the aqueous oxidation of the Si-Ge bond of SiH2(OH)-GeH3 (a cluster model of SiGe) by H2SO5, 3 further explicit waters, etchant at 1 mol/L, its parts already together, multistep oxidation; ωB97M-V/SMD//B3LYP-D4 (remark: this method missed its lab check; no saddle was found, so a constrained structure stands in for it); TS1 electronic energy relative to infinitely separated reactants (Si-O bond forming, 2 H transfers): 22.3 kJ mol⁻¹
aqueous cleavage of the Si-H bond of Si(OH)-H on an edge of a ten-atom cage cut from silicon and capped with H, as on a (100) face (a cluster model of silicon) by F⁻ with NH4⁺, 3 further explicit waters, etchant at 1 mol/L, its parts already together, associative path; ωB97M-V/SMD//B3LYP-D4 (remark: this method missed its lab check; the vibrations don't confirm a saddle); electronic energy of the first transition state (Si-F bond formation) relative to the separated reactants: -28.4 kJ mol⁻¹
the aqueous oxidation of the Cd-Te bond of Cd(OH)(H2O)2-TeH (a cluster model of CdTe) by Br2, 3 further explicit waters, etchant at 1 mol/L, multistep oxidation; ωB97M-V/SMD//B3LYP-D4 (remark: this method missed its lab check; no saddle was found, so a constrained structure stands in for it; a structure keeps a stray imaginary mode; includes the metal's uptake of water; the metal may hold too few waters); electronic energy of the first transition state (Te-Br bond formation) relative to the separated reactants: -64.8 kJ mol⁻¹; E_el(TS2, Br–Br breaking) − E_el(separated reactants): -174.9 kJ mol⁻¹; E_el(TS3, Te–Br forming) − E_el(separated reactants): -199.7 kJ mol⁻¹
the aqueous cleavage of the Si-O bond of Si(OSiH3)(CH3)2-OSiH3 (a cluster model of a low-k organosilicate) by F⁻, 3 further explicit waters, etchant at 1 mol/L, associative path; ωB97M-V/SMD//B3LYP-D4 (remark: this method missed its lab check; no saddle was found, so a constrained structure stands in for it); electronic energy of the first transition state (Si-F bond formation) relative to the separated reactants: -15.9 kJ mol⁻¹
Si–N bond cleavage by F⁻ in the silicon nitride cluster model SiF₃-N(SiH₃)₂ in aqueous solution, 4 further explicit waters, etchant at 1 mol/L, associative path; ωB97M-V/SMD//B3LYP-D4 (remark: this method missed its lab check; no saddle was found, so a constrained structure stands in for it); electronic energy of the first transition state (Si-F bond formation) relative to the separated reactants: -30.9 kJ mol⁻¹
cleavage by aqueous HCl of the Ti–N bond in a Ti(OH)₃-NH₂ cluster modeling the oxidized surface of titanium nitride, 3 further explicit waters, etchant at 1 mol/L, its parts already together, a path on which the metal first binds the new group; ωB97M-V/SMD//B3LYP-D4 (remark: this method missed its lab check; includes the metal's uptake of water; the metal may hold too few waters); electronic energy of the first transition state (Ti-Cl bond formation) relative to the separated reactants: -92.0 kJ mol⁻¹; electronic energy of the uncleaved intermediate with a new non-water group attached to the metal, relative to the sum of the isolated reactant energies: -109.8 kJ mol⁻¹; electronic energy of the second transition state (Ti–N bond breaking) with respect to the isolated reactants: -71.9 kJ mol⁻¹
water attack on cluster-modeled GeS₂ (GeH₂(OH)-SGeH₃) with Ge-S bond rupture in aqueous solution, 3 further explicit waters, in pure water, associative path; ωB97M-V/SMD//B3LYP-D4 (remark: this method missed its lab check); TS1 electronic energy relative to infinitely separated reactants (Ge-O bond forming, 2 H transfers): 45.8 kJ mol⁻¹
aqueous cleavage of the Ti-N bond of Ti(NH2)3-NHTi(NH2)3 (a cluster model of a nitrogen-rich nitride of Ti) by H2O2 (keeping its O-O bond), 3 further explicit waters, etchant at 1 mol/L, a path on which the metal first binds the new group; ωB97M-V/SMD//B3LYP-D4 (remark: this method missed its lab check; includes the metal's uptake of water; the metal may hold too few waters; forms with a further bridge, which can be much lower, were left out); electronic energy of the first transition state (Ti-O bond formation) relative to the separated reactants: -453.1 kJ mol⁻¹; E_el(TS3, Ti–O forming) − E_el(separated reactants): -505.3 kJ mol⁻¹
reaction Si(SiH₃)F₂-SiH₃ + OH⁻ (Si-Si cleavage, aqueous, Si cluster model), 2 further explicit waters, etchant at 1 mol/L, associative path; ωB97M-V/SMD//B3LYP-D4 (remark: this method missed its lab check; no saddle was found, so a constrained structure stands in for it); electronic energy of the first transition state (Si-O bond formation) relative to the separated reactants: -21.7 kJ mol⁻¹
Ge–O bond cleavage in GeF₃-OSiH₃, a cluster model of oxidized SiGe, via acidic hydrolysis with H₃O⁺ in aqueous solution, 3 further explicit waters, etchant at 1 mol/L, associative path; ωB97M-V/SMD//B3LYP-D4 (remark: this method missed its lab check; no saddle was found, so a constrained structure stands in for it); electronic energy of the first saddle point (Ge–O bond making with H transfer) relative to the separated-reactant asymptote: -17.7 kJ mol⁻¹